First-principles data

Calculations on LaRuGa (P4/nmm) with PET-MAD-S 1.6 (machine-learned potential) yield a lowest optical phonon at the zone centre (negative if imaginary) of 70.89 cm⁻¹.
With HSE06 hybrid DFT, we obtain for delta-HAlO2 (Pmn21, No. 31) a calculated band gap of 7.98 eV.